## TiLi2O3 (C2/c)
DFT-PBEsol results
volume: 8.5 Å³/atom

## ordered NiGe0.5Si0.5 (Pmc21)
DFT-PBE results
volume: 13.0 Å³/atom

## Nb2SbO7F (Amm2)
SevenNet-0 (machine-learned potential) results
remark: doubtful: the cell and its end members may not have kept one structure
energy of mixing from Sb3O7F and Nb3O7F in the Cmmm structure: 27.05 meV/atom

## Ba3ZrSn2O9 (P4/mmm), neutral Zr-on-Ba antisite (site 1 of 2), 30-atom cell, from the pure elements
DFT-PBE results
remark: doubtful: it includes the strain energy of another functional's geometry
formation energy: 1.47 eV

## (110)-oriented SnPbTe2 surface (P4/mmm), film thickness 13.0 Å
PW91 results
remark: doubtful: it includes the strain energy of another functional's geometry
surface energy: 0.06 J/m2

## corundum-type V2O3 (R-3c), (0001) surface, 7.2 Å film
AM05 results
density of states within about 0.2 eV of the Fermi level: 0.685 states/eV per atom
spin polarisation near the Fermi level: 46.94 %
largest spin moment on one atom: 2.003 μB

## monteponite (CdO)
WC results
density of states within about 0.2 eV of the Fermi level: 0.050 states/eV per atom

## BiSb3Se2Te4, neutral Sb-on-Se antisite defect (next to 1 Bi and 5 Sb) in a sheet, 20-atom simulation cell
DFT-PBEsol results
height between the outermost atoms: 7.277 Å
mean outward shift of the defect site's first shell of neighbours: 0.041 Å
largest shift of a host atom: 0.126 Å

## ordered Ge0.5Si2.5N4 (I-4), neutral Si vacancy (site 1 of 2), 28-atom simulation cell
PBE+D3(BJ) results
net spin moment of the cell: 4 μB
largest spin moment on one atom: 0.470 μB

## Al2AsSb (P-4m2), neutral Sb-on-As antisite, 32-atom cell
DFT-PBEsol results
mean outward shift of the defect site's first shell of neighbours: 0.152 Å
largest shift of a host atom: 0.153 Å

## chalcopyrite MgSiAs2 (I-42d), neutral Si-on-As antisite defect, 32-atom simulation cell
DFT-PBEsol results
mean outward shift of the defect site's first shell of neighbours: -0.003 Å
largest shift of a host atom: 0.129 Å

## TaZnNa2O4 (P-6m2)
DFT-r2SCAN results
density of states within about 0.4 eV of the Fermi level: 0.115 states/eV per atom